Calculations on tetragonal AlRu2Ta (space group P4/mmm, No. 123) with r2SCAN yield a frequency of the lowest Γ-point optical mode (negative values denote imaginary frequencies) of 142.2 cm-1.

Calculations on Al2PAs (space group P3m1) (+3% biaxial strain in the (0001) plane) with MACE-MPA-0 (machine-learned potential) yield a frequency of the lowest Γ-point optical mode (negative values denote imaginary frequencies) of 99.39 cm-1.

With PET-OMAD-S (machine-learned potential), we obtain for tetragonal GeBiInTe4 (space group I-4m2, No. 119) a frequency of the lowest Γ-point optical mode (negative values denote imaginary frequencies) of -84.57 cm-1.

Calculations on TlSe-type thallium indium disulfide (space group I4/mcm, No. 140) (+4.5% shear strain between [001] and [100]) with LDA yield a frequency of the lowest Γ-point optical mode (negative values denote imaginary frequencies) of 20.29 cm-1.

Calculations on PdNiGe2 (space group Pmn21) with MACE-MPA-0 (machine-learned potential) yield a frequency of the lowest Γ-point optical mode (negative values denote imaginary frequencies) of 78.09 cm-1.

Calculations on TaSbO5 (space group I4mm) with SevenNet-0 (machine-learned potential) yield a frequency of the lowest Γ-point optical mode (negative values denote imaginary frequencies) of -127.5 cm-1.

With PET-MAD-S 1.6+D3(BJ) (machine-learned potential), we obtain for rhombohedral AlSc2YN4 (space group R3m, No. 160) a frequency of the lowest Γ-point optical mode (negative values denote imaginary frequencies) of 130.8 cm-1.

With PBE, we obtain for orthorhombic barium germanate (space group Amm2, No. 38) a frequency of the lowest Γ-point optical mode (negative values denote imaginary frequencies) of 94.13 cm-1.

Calculations on orthorhombic VTiW2O8 (space group Cmm2, No. 35) with PET-OMAD-S (machine-learned potential) yield a frequency of the lowest Γ-point optical mode (negative values denote imaginary frequencies) of 137.3 cm-1.

With PBE, we obtain for TiSiO4 (space group Cmmm) (+2% uniaxial strain along [001]) a frequency of the lowest Γ-point optical mode (negative values denote imaginary frequencies) of 34.84 cm-1.

Calculations on tetragonal V2InLiO6 (space group P4/mmm, No. 123) with PET-OMat-S (machine-learned potential) yield a frequency of the lowest Γ-point optical mode (negative values denote imaginary frequencies) of -220.4 cm-1.

Calculations on rhombohedral HgSnS2 (space group R-3m, No. 166) with MACE-MPA-0 (machine-learned potential) yield a frequency of the lowest Γ-point optical mode (negative values denote imaginary frequencies) of 49.04 cm-1.